Computed values

[r2SCAN] Mn4NiIr2Ga (I-4m2), (116) surface: work function = 4.55 eV
[r²SCAN+rVV10] orthorhombic molybdenum trioxide, (010) surface: ionization energy = 8.87 eV; vs experiment: MoO3 (Pnma): ionisation energy 9.5 eV
[r2SCAN] HfZr5W2Re10 (R3m): bulk modulus = 259 GPa
[r²SCAN+rVV10] Sc3Se3S (Cm, No. 8): formation energy = -2.04 eV/atom
[r²SCAN+rVV10] yttrium chromium arsenide (YCr2As3) (I4/mmm, No. 139) (remark: the magnetic order is undecided): net magnetic moment = 1.01 μB/atom
[r2SCAN] SrWBS5 (P-1): density = 4.06 g/cm³, energy above competing phases = 43 meV/atom, cohesive energy = 4.94 eV/atom
[r²SCAN+rVV10] GeRu2O7 (P21/m): formation energy = -1.25 eV/atom
[r2SCAN] europium hafnium antimonide (Eu3Hf3Sb4) (P-31m, No. 162): density = 8.29 g/cm³, energy above competing phases = 152 meV/atom, cohesive energy = 4.37 eV/atom, states at Fermi level = 0.73 per eV per atom
[r2SCAN] Li3CoPt4 intermetallic (I4/mmm, No. 139): shear modulus = 59 GPa, Young's modulus = 155 GPa
[r²SCAN+rVV10] Mn2GeTaSe6 (Pnma): density = 6.16 g/cm³, energy above competing phases = 58 meV/atom, cohesive energy = 4.24 eV/atom, states at Fermi level = 0.10 per eV per atom
[r2SCAN] Fe3Co3Ir2 intermetallic (Amm2, No. 38): bulk modulus = 215 GPa
[r2SCAN] zirconium iron silicide (ZrFe3Si2) (P6/mmm, No. 191): formation energy = -0.48 eV/atom